Computed values

α-cristobalite SiO2(101) surface with 4.9 single silanol groups per nm², Si atom (in C3H7Cl2Si; bonded to C and 2 Cl, and to O of the surface) of the adsorbed product of the step O-H* + Si(nPr)Cl3 → O-Si(nPr)Cl2* + HCl, coverage 0.61 per nm²
functional: r2SCAN ΔSCF on r2SCAN+rVV10 geometries
remark: not checked against measurements; the product may have lower forms
core-level Si 2p3/2 binding-energy shift (relative to Si bonded to C and 3 Cl in gaseous Si(nPr)Cl3): -0.40 eV
initial-state part of the Si 2p3/2 shift (relative to Si bonded to C and 3 Cl in gaseous Si(nPr)Cl3): 0.06 eV
final-state (screening) part of the Si 2p3/2 shift (relative to Si bonded to C and 3 Cl in gaseous Si(nPr)Cl3): -0.46 eV